Calculated properties

| compound | space group | system | method | CBM depth below vacuum [eV] |
|---|---|---|---|---|
| La2AgP2O | C2/m | (110) slab, film thickness 8.0 Å | r2SCAN | 2.3 |
| Sb6SeTe8 | C2/m | isolated sheet, 2 monolayers | HSE06+D3 | 4.3 |
| Sr4SbBr5 | C2/m | (010) slab, film thickness 9.2 Å | r2SCAN | 2.4 |
| CaMgSbI | R-3m | sheet, 2 layers | PBEsol+D3 | 3.5 |